Simulation summary

[r2SCAN] V6BC3 (space group Amm2): density of states within about 0.2 eV of the Fermi level = 0.475 states/eV per atom
[revPBE] MoTiIn2O6 (space group P4/mmm) (remark: doubtful): density of states within about 0.2 eV of the Fermi level = 0.476 states/eV per atom
[LDA] Sn2GePb2 (space group Imm2): density of states within about 0.2 eV of the Fermi level = 0.195 states/eV per atom, shear modulus (Hill average) = 21.64 GPa, Young's modulus (Hill average) = 55.61 GPa, Poisson's ratio (Hill average) = 0.285, longitudinal speed of sound in a polycrystal = 3.109 km/s, transverse speed of sound in a polycrystal = 1.705 km/s
[PBE] Pd (palladium) (space group Fm-3m), (110) in-plane biaxial strain of -3%, no out-of-plane cell relaxation: density of states within about 0.2 eV of the Fermi level = 2.079 states/eV per atom, mean Fermi velocity = 2.985 10⁵ m/s, energy relative to the unstrained cell = 34.78 meV/atom, mean in-plane stress, positive in tension = -13.66 GPa